Simulation summary

- low-cristobalite SiO₂(101) carrying 4.9 single (Q³) SiOH groups per 100 Å², reaction Y-O-H* + SiMe3(NMe2) → Y-O-SiMe3* + HNMe2 (next cycle's ligand exchange; following O-H* + YCp3 → O-Y(C5H5)2* + CpH and then O-Y(C5H5)2* + H2O → O-Y(C5H5)(OH)* + CpH and then O-Y(C5H5)(OH)* + H2O → O-Y(OH)2* + CpH; the grafted Y is bonded to three O and one OH of the surface), 1.63 nm² surface cell: transition-state theory on HSE06-D3(BJ)//r2SCAN+rVV10 (remark: r2SCAN+rVV10 missed its lab check on barriers; a barrierless path may exist; a surface group had already gained or lost an atom, unlike in the equation; the reference surface relaxed to a lower form; the starting fragment isn't quite the equation's) log_10 k(100 °C) for barrier crossing by the adsorbed reactant (k in s⁻¹) -6.7, log_10 k(200 °C) for barrier crossing by the adsorbed reactant (k in s⁻¹) -2.8, log_10 k(300 °C) for barrier crossing by the adsorbed reactant (k in s⁻¹) -0.3, log_10 k(400 °C) for barrier crossing by the adsorbed reactant (k in s⁻¹) 1.5